{"compound": "B2 CaTl", "system": "+1.12% shear strain between [001] and [110]", "method": "PBE", "frequency of the lowest Γ-point optical mode (negative values denote imaginary frequencies) [cm^-1]": 120.4}
{"compound": "α-NiS", "space_group": "P63/mmc", "system": "-2.4% biaxial strain in the (0001) plane", "method": "r2SCAN", "frequency of the lowest Γ-point optical mode (negative values denote imaginary frequencies) [cm^-1]": 120.8}
{"compound": "ZrSi7C8", "space_group": "P3m1", "method": "PET-OMat-S (machine-learned potential)", "frequency of the lowest Γ-point optical mode (negative values denote imaginary frequencies) [cm^-1]": 38.47}
{"compound": "rhombohedral Sb", "system": "+1% uniaxial strain along [11-20]", "method": "PBE", "frequency of the lowest Γ-point optical mode (negative values denote imaginary frequencies) [cm^-1]": 97.65}
{"compound": "LaFe3O6", "space_group": "P3m1, No. 156", "method": "MACE-MPA-0 (machine-learned potential)", "remark": "not the ground state; doubtful: it relaxed to a cell whose proportions differ from the given one's by over 8%", "frequency of the lowest Γ-point optical mode (negative values denote imaginary frequencies) [cm^-1]": 48.69}
{"compound": "half-Heusler MgNiBi", "system": "at 3 GPa", "method": "CHGNet 0.3.0 (machine-learned potential)", "frequency of the lowest Γ-point optical mode (negative values denote imaginary frequencies) [cm^-1]": 95.34}
{"compound": "wurtzite InSb", "system": "-1.5% uniaxial strain along [1-100]", "method": "PET-OMAD-S (machine-learned potential)", "frequency of the lowest Γ-point optical mode (negative values denote imaginary frequencies) [cm^-1]": 30.90}
{"compound": "2H-WSe2", "space_group": "P63/mmc", "system": "+3.6% biaxial strain in the (0001) plane, other dimensions held", "method": "PET-OMat-S+D3(BJ) (machine-learned potential)", "frequency of the lowest Γ-point optical mode (negative values denote imaginary frequencies) [cm^-1]": 17.10}
{"compound": "InPS4", "space_group": "I-4", "system": "+0.75% biaxial strain in the (100) plane", "method": "r2SCAN", "frequency of the lowest Γ-point optical mode (negative values denote imaginary frequencies) [cm^-1]": 81.95, "direction-averaged optical dielectric constant": 5.075, "zero-frequency electronic refractive index (directional average)": 2.253, "experiment": "unstrained InPS4 (I-4): refractive index 2.475 (at 546 nm, along c)"}
{"compound": "TaP2VO10", "space_group": "Amm2, No. 38", "method": "CHGNet 0.3.0 (machine-learned potential)", "frequency of the lowest Γ-point optical mode (negative values denote imaginary frequencies) [cm^-1]": -440.9}
{"compound": "Co2GaAl", "space_group": "P4/mmm", "system": "+3% uniaxial strain along [110]", "method": "PET-OMat-S (machine-learned potential)", "frequency of the lowest Γ-point optical mode (negative values denote imaginary frequencies) [cm^-1]": 168.6}
{"compound": "β-Mg3As2", "space_group": "P-3m1, No. 164", "method": "PBE+D3", "frequency of the lowest Γ-point optical mode (negative values denote imaginary frequencies) [cm^-1]": 109.4}
{"compound": "B6AlSb7", "space_group": "R3, No. 146", "method": "SevenNet-l3i5 (machine-learned potential)", "frequency of the lowest Γ-point optical mode (negative values denote imaginary frequencies) [cm^-1]": 93.74}
{"compound": "Ga3AlSb2As2", "space_group": "P-4m2, No. 115", "method": "PBEsol", "frequency of the lowest Γ-point optical mode (negative values denote imaginary frequencies) [cm^-1]": 48.40}
{"compound": "SnBi2Te4", "system": "atomically thin sheet", "method": "PBEsol", "frequency of the lowest Γ-point optical mode (negative values denote imaginary frequencies) [cm^-1]": 27.42}
{"compound": "Cs2PdC2", "space_group": "P-3m1", "system": "at 1 GPa", "method": "PET-OMat-S (machine-learned potential)", "frequency of the lowest Γ-point optical mode (negative values denote imaginary frequencies) [cm^-1]": 26.09}
{"compound": "LiCuH2", "space_group": "R-3m, No. 166", "system": "started as C2/m", "method": "MACE-MPA-0 (machine-learned potential)", "frequency of the lowest Γ-point optical mode (negative values denote imaginary frequencies) [cm^-1]": 208.7}
{"compound": "Br2Cl3F3", "space_group": "Cm, No. 8", "method": "PET-MAD-S 1.6+D3(BJ) (machine-learned potential)", "frequency of the lowest Γ-point optical mode (negative values denote imaginary frequencies) [cm^-1]": 22.47}
{"compound": "Sc4AlN5", "space_group": "R-3m, No. 166", "method": "PET-OMat-S (machine-learned potential)", "frequency of the lowest Γ-point optical mode (negative values denote imaginary frequencies) [cm^-1]": 118.9}
{"compound": "wurtzite AlN", "space_group": "P63mc", "system": "+2% uniaxial strain along [11-20]", "method": "LDA", "frequency of the lowest Γ-point optical mode (negative values denote imaginary frequencies) [cm^-1]": 238.4}
{"compound": "WC-type VC", "method": "PBEsol", "frequency of the lowest Γ-point optical mode (negative values denote imaginary frequencies) [cm^-1]": 518.6}
{"compound": "RuFeTe2Se2", "space_group": "P2/m, No. 10", "method": "PBE", "remark": "doubtful", "frequency of the lowest Γ-point optical mode (negative values denote imaginary frequencies) [cm^-1]": 107.4}
{"compound": "WS2", "space_group": "P6_3/mmc, No. 194", "system": "+4.5% uniaxial strain along [1-100], other dimensions held", "method": "GFN1-xTB (tight binding)", "frequency of the lowest Γ-point optical mode (negative values denote imaginary frequencies) [cm^-1]": 19.72}
{"compound": "TaNbIr2", "space_group": "P4/mmm, No. 123", "system": "+1.6% biaxial strain in the (001) plane", "method": "MACE-MPA-0 (machine-learned potential)", "frequency of the lowest Γ-point optical mode (negative values denote imaginary frequencies) [cm^-1]": 68.65}